V4Si2CN (space group P-3m1) by PBEsol+DMFT → maximum dynamically screened moment of a d shell in the paramagnetic state 0.236 μB, maximum short-time (τ = 0) d-shell moment 1.829 μB, quasiparticle mass enhancement 1/Z 1.264
Ni2MnFe (space group Pmmm) by PBEsol+DMFT → maximum dynamically screened moment of a d shell in the paramagnetic state 2.941 μB, maximum short-time (τ = 0) d-shell moment 3.268 μB
TiGe (space group P2_13) by PBEsol+DMFT → maximum dynamically screened moment of a d shell in the paramagnetic state 0.195 μB, maximum short-time (τ = 0) d-shell moment 1.642 μB, quasiparticle mass enhancement 1/Z 1.181
TaPd2Au (space group I4/mmm) by PBEsol+DMFT → maximum dynamically screened moment of a d shell in the paramagnetic state 0.016 μB, maximum short-time (τ = 0) d-shell moment 0.771 μB, quasiparticle mass enhancement 1/Z 1.010
NiPtTe10 (space group C2/m), +2% biaxial strain in the (001) plane by PBEsol+DMFT → maximum dynamically screened moment of a d shell in the paramagnetic state 0.116 μB, maximum short-time (τ = 0) d-shell moment 1.025 μB, quasiparticle mass enhancement 1/Z 1.067
ZrNbFe2P2 (space group Pmn2_1), +1.5% shear, axes [001] and [010] by PBEsol+DMFT → maximum dynamically screened moment of a d shell in the paramagnetic state 0.252 μB, maximum short-time (τ = 0) d-shell moment 1.713 μB, quasiparticle mass enhancement 1/Z 1.299
Mn2FeGa (space group P4/mmm) by PBEsol+DMFT → maximum dynamically screened moment of a d shell in the paramagnetic state 2.055 μB, maximum short-time (τ = 0) d-shell moment 2.728 μB
Cr2MoTe6 (space group C2/m) by PBEsol+DMFT → maximum dynamically screened moment of a d shell in the paramagnetic state 2.934 μB, maximum short-time (τ = 0) d-shell moment 3.258 μB
Ni6ZnPb (space group P-6m2) by PBEsol+DMFT → maximum dynamically screened moment of a d shell in the paramagnetic state 0.184 μB, maximum short-time (τ = 0) d-shell moment 0.988 μB, quasiparticle mass enhancement 1/Z 1.883
Cr3Fe2Ni2 (space group Imm2), at 15 gigapascals by PBEsol+DMFT → maximum dynamically screened moment of a d shell in the paramagnetic state 0.740 μB, maximum short-time (τ = 0) d-shell moment 1.988 μB, quasiparticle mass enhancement 1/Z 1.546
CaMgCo4 (space group F-43m) by PBEsol+DMFT → maximum dynamically screened moment of a d shell in the paramagnetic state 0.689 μB, maximum short-time (τ = 0) d-shell moment 1.515 μB, quasiparticle mass enhancement 1/Z 2.371
Zr2FeIr2CoAl2 (space group P-4m2), uniaxial strain ε = +1% along [001] by PBEsol+DMFT → maximum dynamically screened moment of a d shell in the paramagnetic state 0.611 μB, maximum short-time (τ = 0) d-shell moment 1.702 μB, quasiparticle mass enhancement 1/Z 1.882